crystal  case  functional  remark  ¹¹⁵In C_Q [MHz]
amorphous InGaZnO₄ quenched at 3 K/ps  In atom (bonded to 5 O at 2.05 to 2.30 Å), melt-quench model no. 8, without defects  r2SCAN with semicore states  such values missed their lab check, which had only other elements; a learned potential made the glass; the sign means little, as η is near 1  332